{"formula": "N2H4(ad) → NH2NH(ad) + H(ad) on Cp/Ru(0001) (Cp precoverage 1.9 × 10¹⁴ cm⁻²)", "case": "1.59 nm² cell", "xc": "optB88-vdW//rev-vdW-DF2", "remark": "the same calculation in rev-vdW-DF2 missed its lab check on clean surfaces' barriers", "activation barrier from the adsorbed reactant [eV]": 0.85, "reverse activation barrier from the separately adsorbed products [eV]": 1.63}